Computed values

PrNiC2 (Amm2), element: Ni by r²SCAN, harmonic -> min. optical phonon freq. at Γ (DFT-r2SCAN, neg. if imag.) 160 cm⁻¹, maximum Γ-point phonon frequency ω_max (r²SCAN, no non-analytic term correction) 1380 cm⁻¹, lowest r2SCAN vibrational frequency among modes that double the unit cell (negative for an imaginary mode) 64 cm⁻¹, largest imaginary phonon frequency (r2SCAN, given as negative, 0 if none) 0 cm⁻¹, phonon cutoff frequency from r2SCAN 1382 cm⁻¹, phonon DOS centroid (r2SCAN) 373 cm⁻¹
Ba2SbI (R-3m) by r²SCAN+rVV10 -> rigidity modulus 14 GPa, Young's modulus (Y) 34 GPa
(001)-oriented AlSnF5 surface (P2_1/c) by DFT (r2SCAN) -> valence band maximum below the vacuum level 7.33 eV
Ti2Be17 (R-3m) by DFT (r2SCAN) -> volumetric mass density 2.48 g/cm3, ΔE vs. competing phases -36 meV atom⁻¹, E_coh per atom 4.10 eV atom⁻¹, D(EF) 0.19 per eV per atom [observed: density = 2.46 g/cm³ (rhombohedral, X-ray density)]
Er11Ga2Si10 (Immm) by r²SCAN+rVV10 -> volume 20.6 A^3/atom
Hg3TeI4 (Cc) by hybrid DFT (HSE06) -> computed VBM–CBM gap 2.45 eV
AcCdPO (P4/nmm) by r²SCAN, harmonic -> min. optical phonon freq. at Γ (DFT-r2SCAN, neg. if imag.) 47 cm⁻¹, maximum Γ-point phonon frequency ω_max (r²SCAN, no non-analytic term correction) 421 cm⁻¹, lowest r2SCAN vibrational frequency among modes that double the unit cell (negative for an imaginary mode) 28 cm⁻¹, largest imaginary phonon frequency (r2SCAN, given as negative, 0 if none) 0 cm⁻¹, phonon cutoff frequency from r2SCAN 501 cm⁻¹, phonon DOS centroid (r2SCAN) 193 cm⁻¹
Ge2SeS (R3m) by r²SCAN+rVV10 -> rigidity modulus 27 GPa, Young's modulus (Y) 66 GPa